1. regular In–O bond near the a-SiO2/a-InGaZnO4 interface (model 2), 0.4 Å into the amorphous SiO2 from interface 1, total charge 0, reaction: among the atoms of In-O + HCl, a step that breaks In-O, In-O and In-O and forms In-O, In-O, In-Cl and Zn-O: HSE06 hybrid DFT (remark: one path at one site in one model; an end point may not be fully relaxed; may include a change elsewhere in the stack; not checked against measurements) ΔE_IS vs. neutral site + HCl(g) 1.08 eV
2. a regular C-C bond near the interface of SiO2 on the polar faces of 4H-SiC (model 4), 1.1 Å into the 4H-SiC from interface 1, the Si face, (0001), of 4H-SiC against SiO2, total charge 0, reaction: C-C + HCl → C-Cl + H-C: r2SCAN meta-GGA (remark: one path at one site in one model; not checked against measurements) ΔE_IS vs. neutral site + HCl(g) 0.94 eV, transition-state energy relative to the isolated neutral site and gas-phase HCl 5.31 eV